Simulation summary

compound  space group  theory  result
B4 Fe4 Li1  P42/n, #86  DFT-r2SCAN  density 5.06 g/cm³; energy above competing phases 134 meV/atom; cohesive energy 5.12 eV/atom; states at Fermi level 0.44 per eV per atom
Au1 Li3 O1  Pm-3m, #221  r2SCAN+rVV10  formation energy -1.2 eV/atom
CaSiAs2  I-42d  HSEsol  calculated least direct gap 1.98 eV; calculated band gap with spin-orbit coupling 1.45 eV; density 3.85 g/cm³; energy above competing phases 72 meV/atom
pyrochlore In2Ru2O7  -  r2SCAN+rVV10  volume 11 Å³/atom